Calculated properties

With DFT-LDA, we obtain for palladium platinum silicide (PdPtSi2) (#11) an electronic DOS in a window of about ±0.2 eV centered on the Fermi energy of 0.251 states/eV per atom. With GGA-PBE, we obtain for simple cubic Se (Pm-3m) (at 4 GPa) an electronic DOS in a window of about ±0.2 eV centered on the Fermi energy of 0.451 states/eV per atom and an avg. Fermi velocity v_F of 16.84 10⁵ m/s. With WC, we obtain for NiFe2 (Fm-3m) an electronic DOS in a window of about ±0.2 eV centered on the Fermi energy of 1.134 states/eV per atom, an avg. Fermi velocity v_F of 2.544 10⁵ m/s, a spin polarization near E_F of -69.69 % and a largest local spin magnetic moment μ_spin of 2.718 μ_B. With GGA-PBEsol, we obtain for WMo2GeSi5 (#8) (uniaxial strain ∥ [010]: -1.2%) an electronic DOS in a window of about ±0.2 eV centered on the Fermi energy of 0.096 states/eV per atom, an E_strained − E_unstrained of 2.801 meV/atom and a uniaxial stress (tension positive) of -5.430 GPa. Calculations on Ir2Ni2SiGe3 (Pm) (at 8 GPa) with AM05 (remark: doubtful: the k-mesh, or the interpolation on it, may be too coarse) yield an electronic DOS in a window of about ±0.2 eV centered on the Fermi energy of 0.350 states/eV per atom. With GGA-PBE, we obtain for lithium tantalum fluoride (LiTaF3) (#194) (uniaxial strain ∥ [1-100]: -1.6%) an electronic DOS in a window of about ±0.2 eV centered on the Fermi energy of 0.913 states/eV per atom, an E_strained − E_unstrained of 0.063 meV/atom and a uniaxial stress (tension positive) of -0.102 GPa. Calculations on C15 CsBi2 with rSCAN (remark: doubtful) yield an electronic DOS in a window of about ±0.2 eV centered on the Fermi energy of 0.693 states/eV per atom. With GGA-PBEsol, we obtain for Nb2CSi (#59) an electronic DOS in a window of about ±0.2 eV centered on the Fermi energy of 0.554 states/eV per atom. With optB88-vdW, we obtain for RuIr (P-6m2) an electronic DOS in a window of about ±0.2 eV centered on the Fermi energy of 0.978 states/eV per atom and an avg. Fermi velocity v_F of 5.108 10⁵ m/s. Calculations on TaMoN2 (P-6m2) (at 6 GPa) with r2SCAN+rVV10 yield an electronic DOS in a window of about ±0.2 eV centered on the Fermi energy of 0.379 states/eV per atom. Calculations on PbNbCSn (#156) (lattice parameters set to PbTiCSn values) with GGA-PBE yield an electronic DOS in a window of about ±0.2 eV centered on the Fermi energy of 0.786 states/eV per atom. Calculations on Nb6AlAs (Pm-3) with GGA-PBE yield an electronic DOS in a window of about ±0.2 eV centered on the Fermi energy of 1.191 states/eV per atom. Calculations on intermetallic CoNi2Pd2 (#160) (lattice parameters set to CoNi2Cu2 values) with vdW-DF yield an electronic DOS in a window of about ±0.2 eV centered on the Fermi energy of 1.086 states/eV per atom, a spin polarization near E_F of -63.71 % and a largest local spin magnetic moment μ_spin of 1.658 μ_B. With GGA-PBE, we obtain for CsCl-type LiHg (#221) an electronic DOS in a window of about ±0.2 eV centered on the Fermi energy of 0.295 states/eV per atom and an avg. Fermi velocity v_F of 12.07 10⁵ m/s. Calculations on vanadium bismuth antimonide (V3BiSb) (#166) with PBEsol+SOC yield an electronic DOS in a window of about ±0.2 eV centered on the Fermi energy of 1.034 states/eV per atom. Calculations on WN (P63mc) (at 8 GPa) with GGA-PBE yield an electronic DOS in a window of about ±0.2 eV centered on the Fermi energy of 0.670 states/eV per atom and an avg. Fermi velocity v_F of 4.015 10⁵ m/s. With r²SCAN, we obtain for bcc Ti an electronic DOS in a window of about ±0.2 eV centered on the Fermi energy of 2.090 states/eV per atom and an avg. Fermi velocity v_F of 3.158 10⁵ m/s. With GGA-PBE, we obtain for molybdenum antimonide (MoSb) (#187) an electronic DOS in a window of about ±0.2 eV centered on the Fermi energy of 0.503 states/eV per atom and an avg. Fermi velocity v_F of 5.028 10⁵ m/s. Calculations on intermetallic WMn (#35) with GGA-PBEsol yield an electronic DOS in a window of about ±0.2 eV centered on the Fermi energy of 1.022 states/eV per atom, a spin polarization near E_F of 44.60 % and a largest local spin magnetic moment μ_spin of 1.491 μ_B. Calculations on ZnGa2GeO6 (#187) with GGA-PBEsol yield an electronic DOS in a window of about ±0.2 eV centered on the Fermi energy of 0.071 states/eV per atom. Calculations on breithauptite (NiSb) (input structure in space group P63/mmc) with LAK yield an electronic DOS in a window of about ±0.2 eV centered on the Fermi energy of 0.441 states/eV per atom and an avg. Fermi velocity v_F of 6.672 10⁵ m/s. With GGA-PBEsol, we obtain for intermetallic Ti9Nb (#187) an electronic DOS in a window of about ±0.2 eV centered on the Fermi energy of 1.242 states/eV per atom. With r²SCAN, we obtain for ordered TiGa0.5Al0.5 (#123) (uniaxial strain ∥ [110]: +4.5%) an electronic DOS in a window of about ±0.2 eV centered on the Fermi energy of 0.757 states/eV per atom and an avg. Fermi velocity v_F of 3.864 10⁵ m/s. With GGA-PBEsol, we obtain for ordered Rb0.5Li0.5Au (#123) (under an applied pressure of 4 GPa) an electronic DOS in a window of about ±0.2 eV centered on the Fermi energy of 0.225 states/eV per atom. Calculations on intermetallic CoNi4Cu5 (#187) (under biaxial strain of -2.25% in the (0001) plane, other dimensions fixed) with GGA-PBEsol (remark: doubtful) yield an electronic DOS in a window of about ±0.2 eV centered on the Fermi energy of 1.070 states/eV per atom, an E_strained − E_unstrained of 21.18 meV/atom and an average in-plane stress (tensile positive) of -13.39 GPa. With GGA-PBEsol, we obtain for intermetallic CoAl (#198) an electronic DOS in a window of about ±0.2 eV centered on the Fermi energy of 0.775 states/eV per atom. With GGA-PBEsol, we obtain for a sheet of VSnS4 (-2% biaxial strain in its plane) an electronic DOS in a window of about ±0.2 eV centered on the Fermi energy of 0.471 states/eV per atom, a spin polarization near E_F of 30.54 %, a largest local spin magnetic moment μ_spin of 0.495 μ_B, an E_strained − E_unstrained of 8.433 meV/atom and a mean in-plane stress (σ_xx + σ_yy)/2 (negative in compression) of -1.800 N/m. With GGA-PBEsol, we obtain for Ag3As (Pmm2) (+1% biaxial strain in the (001) plane) an electronic DOS in a window of about ±0.2 eV centered on the Fermi energy of 0.292 states/eV per atom, an avg. Fermi velocity v_F of 7.793 10⁵ m/s, an E_strained − E_unstrained of 1.237 meV/atom and an average in-plane stress (tensile positive) of 1.157 GPa. With GGA-PBE, we obtain for ordered HfSSe0.5Te0.5 (#156) an electronic DOS in a window of about ±0.2 eV centered on the Fermi energy of 0.334 states/eV per atom. With GGA-PBEsol, we obtain for intermetallic ZrGa (#62) an electronic DOS in a window of about ±0.2 eV centered on the Fermi energy of 0.559 states/eV per atom. Calculations on AgSbO3 (Pm-3m) with r²SCAN (remark: doubtful) yield an electronic DOS in a window of about ±0.2 eV centered on the Fermi energy of 0.076 states/eV per atom. With GGA-PBEsol, we obtain for intermetallic CuCd (#221) an electronic DOS in a window of about ±0.2 eV centered on the Fermi energy of 0.255 states/eV per atom.